Q: What does DFT (r2SCAN) give for orthorhombic TmNiSn (Pnma)?
A: The avg. Im ε_inter for λ from 800 to 2500 nm is 20.

Q: What does DFT (r2SCAN) give for Y2RhSnSi (C2/m)?
A: The avg. Im ε_inter for λ from 800 to 2500 nm is 24.

Task: estimate the DFT (r2SCAN) result for orthorhombic La₂Rh₂Sn (Immm).
Answer: avg. Im ε_inter for λ from 800 to 2500 nm 28

Q: What does DFT (r2SCAN) give for trigonal SrLaPd₂As₂ (P-3m1)?
A: The avg. Im ε_inter for λ from 800 to 2500 nm is 11.

Q: What does DFT (r2SCAN) give for HfTi5 (P-62m)?
A: The avg. Im ε_inter for λ from 800 to 2500 nm is 40.

Q: What does DFT (r2SCAN) give for TbTiGe (P4/nmm)?
A: The avg. Im ε_inter for λ from 800 to 2500 nm is 18.

Q: What does DFT (r2SCAN) give for tetragonal Pd₉PtSn₂ (P4/mmm)?
A: The avg. Im ε_inter for λ from 800 to 2500 nm is 53.

Task: estimate the r²SCAN+rVV10 result for orthorhombic CaLa₄Bi₅ (Immm).
Answer: avg. Im ε_inter for λ from 800 to 2500 nm 13

Task: estimate the DFT (r2SCAN) result for HfIr4Zn2Ga (P4/mmm).
Answer: avg. Im ε_inter for λ from 800 to 2500 nm 18

Q: What does DFT (r2SCAN) give for tetragonal RuPtGa₂ (P4/mmm)?
A: The avg. Im ε_inter for λ from 800 to 2500 nm is 19.

Q: What does DFT (r2SCAN) give for orthorhombic Zr₃RhPt₂Zn₂Al (Amm2)?
A: The avg. Im ε_inter for λ from 800 to 2500 nm is 34.

Task: estimate the DFT (r2SCAN) result for orthorhombic CoInGa₂ (Cmcm).
Answer: avg. Im ε_inter for λ from 800 to 2500 nm 28

Q: What does DFT (r2SCAN) give for monoclinic Pd₈GaAl₂ (C2/m)?
A: The avg. Im ε_inter for λ from 800 to 2500 nm is 33.

Task: estimate the DFT (r2SCAN) result for Sc3Pt2Ga9 (Immm).
Answer: avg. Im ε_inter for λ from 800 to 2500 nm 29

Task: estimate the DFT (r2SCAN) result for monoclinic Au₈Zn₂Sb (C2/m).
Answer: avg. Im ε_inter for λ from 800 to 2500 nm 60

Q: What does DFT (r2SCAN) give for monoclinic Pd₅B₂ (C2/c)?
A: The avg. Im ε_inter for λ from 800 to 2500 nm is 42.